r2SCAN predicts that Li2SrGeO2S2 (C2) has a mean electron effective mass of 0.46 m_e.
r2SCAN+U+rVV10 predicts that CaCr2F12 (P-1) has a mean electron effective mass of 12.00 m_e.
r2SCAN predicts that tetragonal GaH5Li2 (I4_1/amd) has a mean electron effective mass of 0.62 m_e.
r2SCAN gives orthorhombic KLiWO4·H2O (Pbca) a mean electron effective mass of 9.60 m_e.
r2SCAN gives trigonal F6GaNaPb (P312) a mean electron effective mass of 0.70 m_e.
r2SCAN predicts that AgBiMo4O14 (I4) has a mean electron effective mass of 4.10 m_e.
r2SCAN+rVV10 predicts that monoclinic PuS4ScTl2 (P2/m) has a mean electron effective mass of 6.40 m_e.
r2SCAN+rVV10 predicts that hexagonal ordered W0.5Mo0.5Te1.5Se0.5 (P-6m2) has a mean electron effective mass of 0.68 m_e.
r2SCAN+rVV10 predicts that orthorhombic AsBa2MgP (Cmc2_1) has a mean electron effective mass of 0.47 m_e.
r2SCAN gives monoclinic O4PtS (C2/c) a mean electron effective mass of 3.30 m_e.
r2SCAN predicts that monoclinic Ca2H2O6S (C2/c) has a mean electron effective mass of 0.54 m_e.
r2SCAN gives trigonal AlF6GaMg (P312) a mean electron effective mass of 1.10 m_e.
r2SCAN predicts that cordierite (Al4Mg2O18Si5) has a mean electron effective mass of 0.51 m_e.
r2SCAN predicts that monoclinic AlO4Ta (P2_1/c) has a mean electron effective mass of 0.83 m_e.
r2SCAN gives monoclinic Cs2F3Li (C2/m) a mean electron effective mass of 0.48 m_e.
r2SCAN+rVV10 gives rhombohedral Ag2BiCl6Cs (R3) a mean electron effective mass of 1.20 m_e.
r2SCAN gives BaYAuS3 (Cmcm) a mean electron effective mass of 0.92 m_e.
r2SCAN predicts that rhombohedral B2BaO6Te (R-3) has a mean electron effective mass of 0.77 m_e.
r2SCAN+U gives Li2VO2F2 (Cm) a mean electron effective mass of 20.00 m_e.
r2SCAN+rVV10 predicts that Tl2Np2HfS6 (C2/m) has a mean electron effective mass of 1.10 m_e.
r2SCAN gives orthorhombic O4RhV (Pnc2) a mean electron effective mass of 1.90 m_e.
r2SCAN+rVV10 predicts that monoclinic C7H8O5 (C2/c) has a mean electron effective mass of 6.00 m_e.
r2SCAN+rVV10 predicts that triclinic C21H24O8S2 (P1) has a mean electron effective mass of 4.80 m_e.
r2SCAN predicts that orthorhombic O9P3Sm (C222_1) has a mean electron effective mass of 0.55 m_e.